1. a-InGaZnO4 (cooling rate 270 K/ps), O atom (of a hydroxyl; neighbours Zn at 1.97 Å (which has 4 O), In at 2.29 Å (6 O), In at 2.50 Å (6 O); H at 0.987 Å; 0.99 Å from the defect) at interstitial H (charge -1; as a hydroxyl; nearest metals Zn at 2.2 Å, Zn at 2.3 Å, In at 2.5 Å, In at 2.6 Å and In at 2.7 Å): DFT (r2SCAN) (remark: not checked against measurements; a learned potential made the glass; metals trap two of the electrons, and in HSE06 such forms are almost never as stable as charge +1; includes a lasting rearrangement of the glass; without the cell's charged background, about 0.2 eV higher per unit of positive charge; with the core hole its sign may differ) initial-state O 1s binding-energy shift (relative to its element's mean in the defect-free film) 0.71 eV, initial-state O 1s binding-energy shift (relative to the same atom without the defect) 0.97 eV